{"compound": "4H-SiC", "space_group": "P63mc", "system": "vacancy on Si's site, 4H polytype, quasi-cubic (k) Si site, charge +2, no free-carrier scattering, averaged over directions", "method": "PBEsol (partly with r²SCAN force constants) + T-matrix and Boltzmann transport", "remark": "the same calculation in r2SCAN missed its lab check on dopants that give free carriers; the defect's scattering is probably a little low; the change in the bonds probably reaches beyond the atoms calculated; rough, as its electronic state depends on the k-points; a lower structure may have been missed; this charge state may not be the stable one; sensitive to a small gap between the defect's levels", "lattice thermal conductivity κ_L (300 K, 1e17 defects/cm³) [W m⁻¹ K⁻¹]": 423, "300 K lattice thermal conductivity at a defect density of 1E18 cm-3 [W m⁻¹ K⁻¹]": 405, "κ_lat(300 K) at a defect concentration of 1×10¹⁹ cm⁻³ [W m⁻¹ K⁻¹]": 300, "lattice thermal conductivity κ_L (300 K, 1e20 defects/cm³) [W m⁻¹ K⁻¹]": 131}